r2SCAN gives Fe3NiV2Zn6 in I4mm (remark: doubtful) an E_form of -0.05 eV atom⁻¹.
r2SCAN predicts that Co4Hf3Si4V in Pm has an E_form of -0.74 eV atom⁻¹.